DFT results

KTaO₃ (potassium metatantalate) [Pm3̄m], niobium dopant on a tantalum site (Nb(Ta)), 1/8 substitution
functional: DFT (PBE)
remark: doubtful: it includes the strain energy of another functional's geometry
ΔE_sub: 0.55 eV

GeSn₃O₈ [Immm], chlorine dopant on an oxygen site (Cl(O)) (site 3 of 3), 1/16 substitution
functional: DFT (PBEsol)
remark: doubtful: it includes the strain energy of another functional's geometry
ΔE_sub: 3.73 eV

SrCuNiAs₂ [I4̄m2], bismuth dopant on an arsenic site (Bi(As)), 1/10 substitution
functional: PET-MAD-S 1.6 (machine-learned potential)
ΔE_sub: 0.91 eV

β-plumbous oxide [Pbcm], antimony dopant on a lead site (Sb(Pb)), 1/16 substitution
functional: r²SCAN+rVV10
remark: doubtful: it includes the strain energy of another functional's geometry
ΔE_sub: 0.95 eV

fluorite-type strontium difluoride, indium dopant on a strontium site (In(Sr)), 1/8 substitution
functional: DFT-LDA
remark: doubtful: it includes the strain energy of another functional's geometry
ΔE_sub: 6.38 eV

WMoO₆ [P4cc], vanadium dopant on a tungsten site, 1/4 substitution
functional: DFT (PBEsol)
remark: doubtful
ΔE_sub: 1.91 eV

Zr₃VC₄ [Pm3̄m], tantalum dopant on a vanadium site (Ta(V)), 1/4 substitution
functional: rev-vdW-DF2
remark: doubtful: it includes the strain energy of another functional's geometry
ΔE_sub: -1.66 eV

Ga₄TeSe₃ [P3m1], bromine dopant on a selenium site (Br(Se)) (site 1 of 3), doped at 1 in 12, biaxially strained by +2.4% in the (0001) plane
functional: MACE-MPA-0+D3(BJ) (machine-learned potential)
ΔE_sub: -0.04 eV

rhombohedral SbI3 [R-3], Pb substituting for Sb, under -0.5% of biaxial strain in the (0001) plane, 1 in 8
functional: PBE+D3(BJ)
ΔE_sub: 0.01 eV

3R-tungsten(IV) sulfide, phosphorus dopant on a sulfur site (P(S)) (site 1 of 2), 1/24 substitution
functional: r²SCAN+D3(BJ)
ΔE_sub: 1.86 eV

SnGeSeTe [R3m], iodine dopant on a tellurium site (I(Te)), 1/7 substitution
functional: RPBE
remark: doubtful: it includes the strain energy of another functional's geometry
ΔE_sub: 0.42 eV

wurtzite MgTe [P63mc], I substituting for Te, 1 in 18
functional: PET-OMat-S (machine-learned potential)
ΔE_sub: 0.64 eV

K4CdAs2 [R-3m], Ba substituting for K (10-fold site), 1 in 16
functional: LAK
remark: doubtful: it includes the strain energy of another functional's geometry
ΔE_sub: -0.29 eV

GeSi₇ [P1], phosphorus dopant on a silicon site (P(Si)) (site 3 of 7), 1/28 substitution
functional: MACE-MPA-0 (machine-learned potential)
ΔE_sub: -0.09 eV

Ge₄Si₃ [Cm], tin dopant on a germanium site (Sn(Ge)) (site 4 of 8), 1/24 substitution
functional: PET-MAD-S 1.6 (machine-learned potential)
ΔE_sub: 0.45 eV

ZnHgSTe [Pmm2], arsenic dopant on a tellurium site (As(Te)), 1/8 substitution
functional: r2SCAN meta-GGA
ΔE_sub: 0.89 eV

MoRu [P-6m2], Nb substituting for Mo, 1 in 18
functional: r²SCAN+rVV10
ΔE_sub: -0.07 eV

CoCl₂ (cobaltous chloride) [I4̄2d], gallium dopant on a cobalt site (Ga(Co)), 1/10 substitution
functional: DFT (PBE)
ΔE_sub: -0.71 eV

SnSi₇Ge₈ [P1], arsenic dopant on a germanium site (As(Ge)) (site 8 of 8), 1/16 substitution
functional: PET-OMat-S (machine-learned potential)
ΔE_sub: 0.24 eV

InGa₂N₃ [Cm], cadmium dopant on an indium site (Cd(In)) (site 1 of 2), 1/4 substitution
functional: DFT (PBEsol)
ΔE_sub: 2.05 eV

HfZrSnS6 [P3m1], Bi substituting for Zr, 1 in 4
functional: r²SCAN+rVV10
remark: doubtful: it includes the strain energy of another functional's geometry
ΔE_sub: 5.55 eV

HfSn₃O₈ [Pmmm], iron dopant on a tin site (Fe(Sn)) (site 2 of 3), 1/6 substitution
functional: r2SCAN meta-GGA
ΔE_sub: 2.71 eV

In₃PSb₂ [P3m1], tin dopant on an indium site (Sn(In)) (next to 4 Sb), 1/12 substitution
functional: optB88-vdW
remark: doubtful: it includes the strain energy of another functional's geometry
ΔE_sub: 0.48 eV

SnSi₂ [Cm], gallium dopant on a tin site (Ga(Sn)) (site 3 of 4), 1/12 substitution
functional: SevenNet-l3i5 (machine-learned potential)
ΔE_sub: -0.26 eV

YNbO₄ (yttrium orthoniobate) [P2/c], tungsten dopant on a niobium site (W(Nb)), 1/4 substitution
functional: optB88-vdW
remark: doubtful: it includes the strain energy of another functional's geometry
ΔE_sub: 2.87 eV

CdZnSSe [P3m1], antimony dopant on a selenium site (Sb(Se)) (next to 1 Cd and 3 Zn), 1/8 substitution
functional: r2SCAN meta-GGA
remark: doubtful: it includes the strain energy of another functional's geometry
ΔE_sub: 2.44 eV

LaAl2Ge2 [P-3m1], Ba substituting for La, 1 in 6
functional: PET-OMat-S (machine-learned potential)
ΔE_sub: 0.82 eV

rhombohedral Sb [R-3m], Si substituting for Sb, 1 in 32
functional: r2SCAN meta-GGA
ΔE_sub: 0.73 eV

wurtzite InN [P63mc], C substituting for N, 1 in 18
functional: r2SCAN meta-GGA
ΔE_sub: 3.28 eV

trigonal GST147, lead dopant on an antimony site (Pb(Sb)) (site 2 of 2), 1/16 substitution
functional: rVV10
ΔE_sub: -0.31 eV

Zr2TiSnN4Cl4 [Fmm2], Ta substituting for Zr, 1 in 6
functional: PBE+D3(BJ)
ΔE_sub: 1.37 eV

CoNiSi4 [P4/mmm], Cu substituting for Ni, 1 in 4
functional: DFT (PBE)
ΔE_sub: 1.63 eV